Simulation summary

With r²SCAN, we obtain for a (001)-oriented surface of Ga$_{5}$Rh (space group No. 140) a work function of 4.42 eV.

Calculations on Tl$_{5}$I$_{2}$Cl$_{3}$ (space group No. 12) with HSE06 yield a calculated band gap of 2.71 eV.